Within HISS, the (10-11) surface of Ti7Ni6 (space group R-3m) (12.3 Å film) (remark: doubtful: it includes the strain energy of another functional's geometry) is found to have a surface energy of 2.32 J/m². Within SOGGA, the (100) facet of ZnBeGe₂As₄ (space group I-4, #82) (11.0 Å thick film) (remark: doubtful: it includes the strain energy of another functional's geometry) is found to have a surface energy of 1.02 J/m². The (11-20) facet of ordered BaS₀.₂₅Se₀.₇₅ (space group R-3m, #166) (4.6 Å thick film) was studied in DFT-PBEsol, where its surface energy equals 0.54 J/m². The (100) surface of Mg4MnSTe4 (space group I-4) (19.7 Å film) was studied in PET-OMat-S+D3(BJ) (machine-learned potential), where its surface energy equals 0.74 J/m². Within r2SCAN+rVV10, the (101) facet of Al₄Cu₂Fe (space group I4/mmm, #139) (7.6 Å thick film) is found to have a surface energy of 1.86 J/m². The (100) surface of YSc2N3 (space group P21/m) (16.9 Å film) was studied in MACE-MPA-0 (machine-learned potential), where its surface energy equals 2.62 J/m². The (110) facet of Al₂Cu₄TiSc (space group I4₁/amd, #141) (10.7 Å thick film) was studied in MACE-MPA-0 (machine-learned potential), where its surface energy equals 1.57 J/m². Within optPBE-vdW, the (100) facet of CuPtZr₄ (space group I422, #97) (13.3 Å thick film) (remark: doubtful: it includes the strain energy of another functional's geometry) is found to have a surface energy of 1.84 J/m².